Computed values

Crystal & Space group & System & Theory & Remark & Result \\
\hline
RbNa2In(PO4)2 & P-3 & (01-11) surface & r2SCAN+rVV10 & about 1.2 eV more on a face of like energy; a learned potential puts a cut that couldn't be used 0.08 J/m² lower & semilocal ionisation energy 5.70 eV; semilocal electron affinity 1.13 eV \\
Ba$_{5}$Sr$_{2}$O$_{9}$ & #139 & - & DFT-r2SCAN & - & shear modulus 40 GPa; Young's modulus 103 GPa \\
Sc4AlN3 & P63/mmc & (10-11) surface & DFT-r2SCAN & - & surface energy 1.63 J/m2 \\
Nd$_{2}$Se$_{2}$S & #62 & - & r2SCAN+rVV10 & - & formation energy -2.26 eV/atom \\
Pm2SeO6 & P21/c & - & DFT-r2SCAN & 4f levels left out & computed band gap 3.53 eV \\
Ti$_{8}$Hg$_{4}$Mg$_{8}$O$_{11}$ (0001) surface & #164 & - & DFT-r2SCAN & - & work function 4.28 eV \\
MgTb$_{2}$S$_{4}$ & #227 & - & DFT-r2SCAN & - & volume 24.9 Å³/atom \\
NiY$_{2}$Sb$_{2}$ & #115 & - & DFT-r2SCAN & - & density 6.44 g/cm³; energy above competing phases 21 meV/atom; cohesive energy 4.73 eV/atom; states at Fermi level 0.16 per eV per atom \\